First-principles data

DFT-r2SCAN predicts that Ga11Ti2V11O48 (P1) has a shear modulus of 82 GPa and a Young's modulus of 212 GPa.

DFT-r2SCAN gives Mg₂Mo₃O₈ (R3m) a shear modulus of 72 GPa and a Young's modulus of 185 GPa.

r²SCAN+U predicts that HfMoO₄ (C2/m) has a shear modulus of 101 GPa and a Young's modulus of 264 GPa.

DFT-r2SCAN gives O₅PbSr₄ (C2/m) a shear modulus of 55 GPa and a Young's modulus of 139 GPa.

r²SCAN+D4 gives Th2CH2 (P-3m1) a shear modulus of 58 GPa and a Young's modulus of 151 GPa.

r²SCAN+rVV10 gives Se₃Te₃ (R3) a shear modulus of 13 GPa and a Young's modulus of 31 GPa.

DFT-PBEsol gives ScTi₃Zn₄ (Im3̄m) a shear modulus of 50 GPa and a Young's modulus of 131 GPa.

r²SCAN+rVV10 gives Ba2SnBi2 (Immm) a shear modulus of 19 GPa and a Young's modulus of 48 GPa.